Computed values

We ran r²SCAN+rVV10 on the reaction In-O + H2 → In-H + H-O of one molecule with one In-O bond in In2O3 with an amorphous structure (after reaction at a representative 2.24 Å In–O bond, attacked In with 6 O neighbours, leaving O with 4 In at 97°, 99°, 111° to the bond) (remark: a learned potential made the glass; other bonds change too; reducing the cations instead may be far more favourable) and found that its q_Bader(attacked In) is 1.80 e, its Bader charge of the leaving oxygen is -1.32 e, its QTAIM charge of the molecule's attacking H atom is -0.36 e and its net atomic charge of the transferred H from Bader analysis is 0.61 e.
When the reaction In-O + HF → In-F + H-O of one molecule with one In-O bond in InGaZnO4 with an amorphous structure (product, typical 2.13 Å bond, attacked In [6 O], leaving O [1 Ga, 2 In, 98° and 136° to the bond]) is calculated with r²SCAN+rVV10 (remark: a learned potential made the glass; other bonds change too; the molecule falls apart with no barrier; the attacked bond doesn't fully break), the q_Bader(attacked In) is 1.97 e, the Bader charge of the leaving oxygen is -1.32 e, the Bader effective charge of the F atom originating from the molecule is -0.80 e and the net atomic charge of the transferred H from Bader analysis is 0.62 e.